First-principles data

Compound  Symmetry  Case  Functional  Result  lab value
Y4N3S  R-3m  -  DFT (r2SCAN)  density 5.52 g/cm³; energy above competing phases 1 meV/atom; cohesive energy 6.26 eV/atom; states at Fermi level 0.17 per eV per atom  -
In15VSe16S8  Cm  -  r2SCAN+rVV10  density 4.20 g/cm³; energy above competing phases 115 meV/atom; cohesive energy 3.43 eV/atom  -
CuI3  P-1  -  r2SCAN+rVV10  density 5.45 g/cm³; cohesive energy 2.21 eV/atom  -
AgGaTeSe  Cc  -  r2SCAN+rVV10  density 5.84 g/cm³; energy above competing phases 11 meV/atom; cohesive energy 3.23 eV/atom  -
RaCa2Pt  Cmcm  -  r2SCAN+rVV10  density 5.87 g/cm³; energy above competing phases 83 meV/atom; cohesive energy 3.57 eV/atom; states at Fermi level 0.52 per eV per atom  -
RuGa15Ge4Sb8Te4  Cm  -  r2SCAN+rVV10  density 5.60 g/cm³; energy above competing phases 107 meV/atom; cohesive energy 3.30 eV/atom  -
Au2BiSb3  R-3  -  r2SCAN+rVV10  density 10.42 g/cm³; energy above competing phases 9 meV/atom; cohesive energy 3.13 eV/atom; states at Fermi level 0.39 per eV per atom  -
Zr4Co4Si7  I4/mmm  -  DFT (r2SCAN)  density 6.33 g/cm³; energy above competing phases 10 meV/atom; cohesive energy 5.72 eV/atom; states at Fermi level 0.37 per eV per atom  -
Y3AlN2  P63/mmc  -  DFT (r2SCAN)  density 4.84 g/cm³; energy above competing phases 121 meV/atom; cohesive energy 5.61 eV/atom; states at Fermi level 0.34 per eV per atom  -
α-Ga2O3  R-3c  -  DFT-PBEsol  density 6.41 g/cm³; energy above competing phases 7 meV/atom  density 6.44 g/cm³ (corundum, calculated from unit cell)
Zn15PdO16  P1  -  DFT (r2SCAN)  density 5.83 g/cm³; energy above competing phases 68 meV/atom; cohesive energy 3.74 eV/atom  -
In2GeSe  R-3m  -  r2SCAN+rVV10  density 5.55 g/cm³; energy above competing phases 154 meV/atom; cohesive energy 3.19 eV/atom; states at Fermi level 0.26 per eV per atom  -
pyrochlore Cd2Ru2O7  -  -  DFT (r2SCAN)  density 6.88 g/cm³; energy above competing phases -99 meV/atom; cohesive energy 4.36 eV/atom  -
NbGa2  I41/amd  -  DFT (r2SCAN)  density 7.99 g/cm³; energy above competing phases 39 meV/atom; cohesive energy 4.38 eV/atom; states at Fermi level 0.34 per eV per atom  -
RaSi4O9  P-6c2  -  DFT (r2SCAN)  density 4.57 g/cm³; energy above competing phases 11 meV/atom; cohesive energy 6.32 eV/atom  -
tetragonal bismuth oxychloride  -  -  DFT (r2SCAN)  density 7.53 g/cm³; energy above competing phases -98 meV/atom; cohesive energy 3.56 eV/atom  density 7.72 g/cm³ (tetragonal, 298 K)
silver hexafluorophosphate (AgPF6)  Fm-3m  -  r2SCAN+rVV10  density 3.18 g/cm³; energy above competing phases 60 meV/atom; cohesive energy 3.90 eV/atom  -
Hf3SnC  Cmcm  -  DFT-PBEsol  density 12.43 g/cm³; energy above competing phases -32 meV/atom; states at Fermi level 0.42 per eV per atom  -
La5Cu4As4O4Cl2  I4/mmm  -  DFT (r2SCAN)  density 6.49 g/cm³; energy above competing phases 0 meV/atom; cohesive energy 5.34 eV/atom; states at Fermi level 0.15 per eV per atom  -
ordered Cd0.2Zn0.8O  Cc  -  DFT (r2SCAN)  density 5.97 g/cm³; energy above competing phases 24 meV/atom; cohesive energy 3.63 eV/atom  -
CsCl-type SrCd  -  spin-unpolarized  DFT (r2SCAN)  density 5.03 g/cm³; cohesive energy 1.77 eV/atom; states at Fermi level 0.688 per eV per atom  -
RhRu11O48  C2  -  r2SCAN+rVV10  density 3.83 g/cm³; energy above competing phases 146 meV/atom; cohesive energy 4.22 eV/atom  -
Rb2UO4  I4/mmm  -  r2SCAN+rVV10  density 6.02 g/cm³; energy above competing phases -91 meV/atom; cohesive energy 5.60 eV/atom  -
perovskite Ti3AlC  -  -  r2SCAN+rVV10  density 4.21 g/cm³; energy above competing phases -8 meV/atom; cohesive energy 5.91 eV/atom; states at Fermi level 0.52 per eV per atom  -